Simulation summary

Calculations on Ni6SiGe (space group Fm-3m) with AM05 yield a density of states within about 0.4 eV of the Fermi energy of 0.655 states/eV per atom.
With r2SCAN+D3(BJ), we obtain for a neutral Zn_Pt center (7-fold site) in Ba3Pt4Zn7 (space group P-1, No. 2) (supercell of 28 atoms) a density of states within about 0.4 eV of the Fermi energy of 0.415 states/eV per atom.
With GGA-PBEsol, we obtain for MnTiVS4(010) surface (space group Cm, No. 8) (8.1 Å slab) (remark: doubtful) a work function φ of 5.00 eV.
With r²SCAN, we obtain for Sc3Pt2Sn3(10-10) surface (space group P-62m, No. 189) (6.4 Å slab) a work function φ of 3.92 eV.
Calculations on a (001) surface slab of NbV6Mo2 (slab thickness of about 9 Å, indexed in the ordered cell, V atoms nearest the surface replaced with Ti) with GGA-PBEsol yield a density of states within about 0.2 eV of the Fermi energy of 1.270 states/eV per atom.
Calculations on Co3Pt3Ni2 (space group Immm, No. 71) with PET-OMat-S (machine-learned potential) yield a Hill-averaged shear modulus G_H of 91.11 GPa, an E_VRH of 229.1 GPa, a Hill-averaged Poisson ratio of 0.257, a longitudinal wave velocity of the polycrystalline aggregate of 4.420 km s⁻¹, a polycrystalline transverse sound velocity of 2.527 km s⁻¹ and a Debye temperature from elastic wave velocities of 357.4 K.
Calculations on CsSrBr3 (space group R3c, No. 161) with HSEsol yield a theoretical band gap of 5.58 eV.
With r²SCAN, we obtain for NiCu(001) surface (space group C2/m, No. 12) (8.5 Å slab) (remark: doubtful) a work function φ of 4.59 eV.
With mBEEF, we obtain for Mg8In3(110) surface (space group C2/m, No. 12) (8.1 Å slab) a work function φ of 3.56 eV.
With r²SCAN, we obtain for the (010) surface of Y6Zn5Al (space group Cmmm) (22.5 Å film) a work function φ of 3.55 eV.
With r²SCAN, we obtain for LaCe3Pt16In4 (space group P-43m, No. 215) a density of states within about 0.4 eV of the Fermi energy of 1.148 states/eV per atom and an E_mix (ref. CePt4In and LaPt4In, both F-43m) of 2.237 meV/atom.
With rMS-RPBEl, we obtain for an Al_Si center (4-fold site) in RuPdSi4 (space group R-3m, No. 166) (Al doping level: 6.25%) a density of states within about 0.4 eV of the Fermi energy of 0.398 states/eV per atom.